- Ba2MgBiSb (Cmc21): r2SCAN shifted to the HSE06 gap + SOC RI (long-wavelength limit) 3.15, high-frequency dielectric constant 9.94, n(589 nm) 3.94, long-wavelength birefringence 0.063, birefringence at 589 nm 0.030, absorption threshold for vertical transitions at α = 1 μm⁻¹ 1.09 eV
- cesium cadmium zinc fluoride Cs2CdZnF6 (Fm-3m): r2SCAN meta-GGA n(F 2p) per atom summed over filled states 5.8, centre of gravity of the occupied F 2p states with respect to the top of the valence band -1.88 eV
- nickel aluminum oxide NiAl2O4 (Cm): r2SCAN+U average electron effective mass 19.00 m₀
- Ce3Si2S8Cl (C2/c): r2SCAN meta-GGA magnetization M 0.00 μ_B/atom
- intermetallic Ca3La3Au4 (Amm2): r2SCAN meta-GGA formation enthalpy -0.73 eV/atom
- intermetallic Y4Co2Zn3 (P2/m): r2SCAN meta-GGA magnetization M 0.15 μ_B/atom
- rubidium cerium plutonium oxide Rb3CePu2O9 (Cm): HSE06 hybrid DFT computed minimum direct band gap 2.26 eV
- intermetallic Y6CoIn2 (Fm-3m): r2SCAN meta-GGA R(450 nm) 42 %, R(550 nm) 52 %, R(633 nm) 54 %, R(650 nm) 53 %